First-principles data

| Compound | Case | Theory | Remark | Hf 4f7/2 core-level shift with respect to the substrate line [eV] |
|---|---|---|---|---|
| hydroxylated monoclinic HfO2(-111) slab carrying 2.3 terminal OH groups, 2.3 bridging OH groups and 2.3 H2O molecules per square nanometer of surface | surface Hf atom (bonded to 6 O, and to O of the adsorbate; 2.0 Å below the adsorbate-free surface's top heavy atom) beside intact adsorbed Mo(CO)6, adsorbed at a surface density of 0.76 × 10¹⁴ per cm² | HSE06 ΔSCF on r2SCAN+rVV10 geometries | its lab check passed, but had no case like this; less sure for a transition metal in a compound | 0.34 |